- (11-20) rhombohedral HgInPSe surface (#160), 8.4 Å film: r2SCAN calculated band gap 1.4 eV
- monoclinic RbSc5Te7Se (#8): r2SCAN calculated band gap 0.7 eV
- (101) tetragonal Rh5Zn4Si surface (#123), 8.7 Å film: HISS calculated band gap 0.0 eV
- Sr2Pd2Ag (P4/mbm), (100) surface, 18.5 Å film: r²SCAN+SOC calculated band gap 0.0 eV
- (100) orthorhombic AgInS2 surface (#31), 10.3 Å film: BEEF-vdW calculated band gap 0.9 eV [experiment: bulk AgInS2 (chalcopyrite, I-42d): band gap = 1.9 eV (direct, at unspecified low temperature, electroreflectance)]
- Na2ScO6I (R-3), (11-20) surface, 5.5 Å film: r²SCAN+D3(BJ) calculated band gap 1.9 eV
- orthorhombic Ni2In3Bi (#42): r²SCAN+rVV10 calculated band gap 0.0 eV
- (10-11) rhombohedral Ru4Ir surface (#166), 6.9 Å film: r2SCAN calculated band gap 0.0 eV
- trigonal ordered HfS1.5Se0.5 (#164): HSEsol calculated band gap 1.4 eV
- Pt2SnBi (P-6m2): HSE06 calculated band gap 0.0 eV
- V4FeGe3 (I4/mcm), (101) surface, 8.5 Å film: PBEsol calculated band gap 0.0 eV
- monoclinic Rb2BaCd2SeS3 (#8): AM05 calculated band gap 1.6 eV
- orthorhombic In2SnTeO8 (#65): HSE06 calculated band gap 2.6 eV
- hexagonal BaMg6Ag4 (#187): r²SCAN+D4 calculated band gap 0.0 eV
- tetragonal ordered Zr0.8Ti0.2Zn (#123): HISS calculated band gap 0.0 eV
- monoclinic InGeTe3 (#11): r2SCAN calculated band gap 0.0 eV
- (11-20) trigonal InGeGaTe3 surface (#156), 4.2 Å film: HSE06 calculated band gap 1.1 eV
- tetragonal NaAlSe2 (#140): r2SCAN calculated band gap 3.0 eV
- (110) tetragonal Co5Pt4 surface (#139), 11.1 Å film: HSE06 calculated band gap 0.0 eV
- tetragonal ordered Na0.5Li0.5S (#119): DD-r²SCANH calculated band gap 3.6 eV
- (010) monoclinic Ag2In2GeO6 surface (#12), 9.5 Å film: HISS calculated band gap 2.4 eV
- Sc2ZrIn (I4/mmm), (100) surface, 13.1 Å film: vdW-DF-cx calculated band gap 0.0 eV
- Zn3SSeTe (Imm2), (100) surface, 8.1 Å film: rSCAN calculated band gap 2.0 eV
- (101) tetragonal BaBe2N2 surface (#140), 9.3 Å film: HSE06 calculated band gap 2.4 eV
- (110) tetragonal Y3Ru2Ni surface (#123), 9.5 Å film: MVS calculated band gap 0.0 eV
- monoclinic Ca2Ru3O10 (#12): PBEsol calculated band gap 0.0 eV
- (11-20) rhombohedral ordered Cd0.25Hg0.75S0.5Te0.5 surface (#160), 6.6 Å film: HSE06 calculated band gap 1.7 eV
- triclinic ReSeTe (#2), sheet, 2 layers: rev-vdW-DF2 calculated band gap 1.0 eV
- monoclinic ordered Cs0.5K0.5NaTe0.5Se0.5 (#6): B1WC calculated band gap 2.7 eV
- BaCuSF, (100) film, about 8 Å thick, with Cl for the outermost F: N12-SX calculated band gap 2.6 eV
- monoclinic Ba2AuS2Cl (#12): HSE06 (remark: doubtful: the cells may differ in a second way, such as a distortion that only some of them made, so their differences needn't come from the stated change) calculated band gap 3.4 eV
- orthorhombic WAg (#67): HSE06 calculated band gap 0.0 eV